DFT results

TiNb2C2 in C2/c
functional: isotropic Eliashberg theory in r2SCAN
isotropic Eliashberg Tc (r2SCAN): 5.4 K

Ti2AsTe2 in R-3m, #166
functional: isotropic Eliashberg theory in r2SCAN
isotropic Eliashberg Tc (r2SCAN): 0.0 K